First-principles data

r2SCAN predicts that a neutral Vac_Pd center (site 3 of 3) in Pd7B3 [P6_3mc, hexagonal] (supercell size: 40 atoms) has a density of states N(E) averaged over approximately E_F ± 0.4 eV of 0.324 states/eV per atom. AM05 gives a neutral Vac_Zn center in LaZnGa3 [P-1, triclinic] (supercell size: 30 atoms) a density of states N(E) averaged over approximately E_F ± 0.4 eV of 0.331 states/eV per atom. r2SCAN predicts that Cd substituting for In (site 1 of 2) in Mg12AuIn3 [P4/mmm] (1 in 6) (remark: doubtful) has a density of states N(E) averaged over approximately E_F ± 0.4 eV of 0.405 states/eV per atom. HISS gives a neutral F_i center in K3ZnF6 [I4/m, tetragonal] (supercell size: 30 atoms) a density of states N(E) averaged over approximately E_F ± 0.4 eV of 0.336 states/eV per atom.